Formula & Symmetry & Theory & Reflectivity for light of wavelength 450 nm [%] & Reflectivity for light of wavelength 550 nm [%] & Reflectivity for light of wavelength 633 nm [%] & Reflectivity for light of wavelength 650 nm [%] \\
\hline
Y2Pt3InSi4 & P-4m2 & r²SCAN & 46 & 44 & 46 & 47 \\
AlCo₃ & Fm3̄m & r²SCAN & 51 & 63 & 77 & 77 \\